Computed values

(010)-oriented MoIr₂ surface (Cmcm)
functional: r2SCAN
work function: 4.95 eV

(130)-oriented Zr₃TlS surface (Cmcm)
functional: r²SCAN+rVV10
work function: 3.93 eV

WSi (P213), (210) surface
functional: r2SCAN
work function: 4.71 eV

(510)-oriented Nb₄Ru surface (C2/m)
functional: r2SCAN
work function: 4.37 eV

(101̄0)-oriented VCrGeC surface (P3̄m1)
functional: r2SCAN
work function: 4.24 eV

(131)-oriented Rh₃Cd₂Sn surface (Cmmm)
functional: r2SCAN
work function: 4.53 eV

Ce2FeRu3 (R-3m), (12-32) surface
functional: r²SCAN+rVV10
work function: 3.34 eV

(010)-oriented SrNi₅As₃ surface (Cmcm), nonmagnetic calculation
functional: r2SCAN
work function: 3.75 eV